Computed values

Calculations on KPdH4 (space group P4/mmm) (wavelength: 633, thickness: 10) with r2SCAN+rVV10, from the optical spectrum yield an intraband plasma energy ħω_p of 4.96 eV.
With r2SCAN, from the optical spectrum, we obtain for Mg₂CrB₆ (space group P6/mmm, #191) an intraband plasma energy ħω_p of 3.58 eV.
With r2SCAN, from the optical spectrum, we obtain for Ti₂Rh (space group I4/mmm, #139) an intraband plasma energy ħω_p of 3.99 eV.
Calculations on Hf₂SnC MAX phase (space group P6₃/mmc, #194) with r2SCAN+rVV10, from the optical spectrum yield an intraband plasma energy ħω_p of 5.29 eV.
With r2SCAN, from the optical spectrum, we obtain for Sn2SbTe2 (space group I4/mmm) an intraband plasma energy ħω_p of 1.57 eV.
With r2SCAN, from the optical spectrum, we obtain for SrGa (space group Pm-3m, #221) (wavelength: 633, thickness: 10) an intraband plasma energy ħω_p of 5.79 eV.
With r2SCAN, from the optical spectrum, we obtain for RaAu (space group Pm-3m, #221) an intraband plasma energy ħω_p of 5.41 eV.
Calculations on LiAuSn (space group P6₃/mmc, #194) with r2SCAN+rVV10, from the optical spectrum yield an intraband plasma energy ħω_p of 6.55 eV.